Calculated properties

formula & space group & case & method & DOS near E$_F$ (about ±0.2 eV) [states/eV per atom] & mean Fermi velocity ⟨v$_F$⟩ [10⁵ m/s] \\
\hline
LaLi & Pm-3m & on the lattice of LaMg & DFT-LDA & 1.645 & 3.439 \\